First-principles data

Task: estimate the GGA-PBEsol result for a (010)-cut slab of TaMoSi (~12 Å thick ({100} of the parent tetragonal lattice)).
Answer: work function φ 3.99 eV

Task: estimate the r2SCAN meta-GGA result for the (10-10) surface of La2Rh3Ge [P63/mmc] (4.9 Å film).
Answer: work function φ 2.82 eV

Q: What does r2SCAN meta-GGA give for the Nb₂SC MAX phase(112̄0) surface [P6₃/mmc] (4.9 Å thick layer)?
A: The work function φ is 3.91 eV.

Task: estimate the HLE17 result for the Au₃Ag₃In₂(112̄0) surface [P3m1] (7.4 Å thick layer).
Answer: work function φ 4.74 eV

Task: estimate the r2SCAN meta-GGA result for the Ga₄NAs₂Sb(1 0 0) surface [I4̄2m] (11.0 Å thick layer).
Answer: work function φ 4.93 eV

Q: What does HSEsol+SOC give for the (100) surface of La3B2N4 [Immm] (7.2 Å film)?
A: The work function φ is 2.86 eV.

Task: estimate the HSEsol result for a (101)-cut slab of NbRh (thickness ≈ 11 Å).
Answer: work function φ 4.40 eV

Q: What does SCAN+rVV10 give for Sn_Sb (site 4 of 6) in a sheet of Sb₂SSeTe (sublattice concentration 1/18) (remark: doubtful: the cells may differ in a second way, such as a distortion that only some of them made, so their differences needn't come from the stated change)?
A: The work function φ is 5.33 eV.

Task: estimate the DFT-LDA result for the SnGe₂Te₆(1 1 0) surface [C2/c] (8.7 Å thick layer).
Answer: work function φ 5.36 eV

Q: What does r2SCAN meta-GGA give for the Pt₂Pd₂Sn(1 0 0) surface [C2/m] (9.4 Å thick layer)?
A: The work function φ is 4.80 eV.

Task: estimate the DFT-LDA result for the InBi(0 1 0) surface [Pmmn] (16.9 Å thick layer).
Answer: work function φ 4.11 eV

Q: What does BEEF-vdW give for the LaZn₃Si(1 0 0) surface [I4mm] (4.2 Å thick layer)?
A: The work function φ is 3.82 eV.

Q: What does GGA-PBEsol give for a (001)-cut slab of ScVSb (slab thickness of about 13 Å, indexed in the ordered cell, Sc atoms nearest the surface replaced with Hf)?
A: The work function φ is 4.24 eV.

Q: What does mBEEF give for a (110)-cut slab of YNiCu (with a thickness of about 9 Å, orientation given in the ordered crystal's own axes)?
A: The work function φ is 3.20 eV.

Q: What does rev-vdW-DF2 give for a freestanding sheet of NbSn₃S₈?
A: The work function φ is 6.06 eV.

Q: What does r2SCAN meta-GGA give for the Sc₅CoGa₄(1 1 0) surface [P4/mmm] (4.5 Å thick layer)?
A: The work function φ is 3.43 eV.

Q: What does GGA-PBEsol give for the In₄GeS₃(1 0 0) surface [I4/mmm] (11.2 Å thick layer)?
A: The work function φ is 4.23 eV.

Task: estimate the r2SCAN meta-GGA result for the SrPdAs(112̄0) surface [P6₃/mmc] (6.4 Å thick layer).
Answer: work function φ 3.50 eV

Task: estimate the r²SCAN+D3(BJ) result for a freestanding sheet of MnFeS₂ [P4̄m2] (2 monolayers) (remark: doubtful).
Answer: work function φ 5.26 eV

Task: estimate the HISS result for the (110) surface of Sc3Ru2Au [P4/mmm] (9.2 Å film).
Answer: work function φ 4.02 eV

Q: What does GGA-PBEsol give for the (110) surface of TaW2Mo [F-43m] (9.0 Å film)?
A: The work function φ is 4.75 eV.

Task: estimate the HSE06 hybrid DFT result for the HfPdSi₂(0 1 0) surface [Pmc2₁] (13.9 Å thick layer).
Answer: work function φ 3.38 eV

Q: What does HSE06 hybrid DFT give for the Sc₂ZrPd(1 1 0) surface [P4/mmm] (4.6 Å thick layer)?
A: The work function φ is 3.20 eV.

Q: What does r2SCAN meta-GGA give for the Pt₅NiGe₃(0 1 0) surface [Amm2] (11.5 Å thick layer)?
A: The work function φ is 5.06 eV.